Calculated properties

r2SCAN gives Cu2BeGeS4 (I-42m) a magnetization M of 0.0 μ_B/atom.
r2SCAN gives TiBe (Pm-3m) a calculated E_gap of 0.0 eV.
r2SCAN+rVV10 gives the (010) facet of HoTe₃ (Cmcm) a work function φ of 5.0 eV.
r2SCAN+rVV10 gives O₆Sn₂Ti (P-42₁m) a formation energy from the elements of -2.4 eV atom⁻¹.
r2SCAN gives HfZr8Nb7C16 (P-1) a calculated E_gap of 0.0 eV.
r2SCAN gives Mn₃Si₂V₃ (R3m) a mass per unit volume of 6.58 g/cc, an energy above the convex hull of competing phases of 45 meV per atom, a crystal binding energy relative to isolated atoms of 4.52 eV atom⁻¹ and a density of states at the Fermi level of 0.41 per eV per atom.
r2SCAN+rVV10, against HSE06's band edges gives the Ni interstitial (Niᵢ) in GaIn₃Sb₄ (P-43m) a donor energy level below the bottom of the conduction band of 0.19 eV and a deepest defect transition level, from the nearer of the VBM and CBM of 0.19 eV.
r2SCAN+rVV10 predicts that a neutral O vacancy defect (VO) in O₁₄S₄Te (P2₁/c) has a vacancy-induced Δμ_tot of 0.00 μ_B.
r2SCAN+rVV10 gives HfPt₂ (Cmcm) a compression modulus of 223 GPa.
r2SCAN gives Ag₂YZn₃ (P6/mmm) (remark: −1.87 eV and −2.95 eV on other faces) an adsorption energy E_ads of O at the r2SCAN level of -2.405 eV.
r2SCAN predicts that B₆BiFeO₁₈Sr₆ (R-3) has a compression modulus of 83 GPa.
r2SCAN gives C₂SiV₄ (Cmcm) a crystal elongation from the Wulff construction of 1.2, a flatness of the Wulff construction of 1.04, a proportion of the equilibrium particle surface occupied by the dominant facet type of 61 %, an area-averaged γ of the equilibrium crystal shape (ECS) of 2.27 J m⁻², a 5 nm particle formation energy of -0.400 eV atom⁻¹ and a Wulff crystal sphericity of 0.87.
r2SCAN gives TiNbTc2 (Fm-3m) a shear modulus of elasticity of 101 GPa and a modulus of elasticity in tension of 265 GPa.
r2SCAN gives Au₃PbPd₄ (Fmmm) a shear modulus of elasticity of 37 GPa and a modulus of elasticity in tension of 103 GPa.
r2SCAN+rVV10 gives the (102) facet of CaMgSi (Pnma) a γ_surf of 1.1 J m⁻².
r2SCAN+U+rVV10 gives F₁₉Fe₁₀O (Amm2) a shear modulus of elasticity of 33 GPa and a modulus of elasticity in tension of 91 GPa.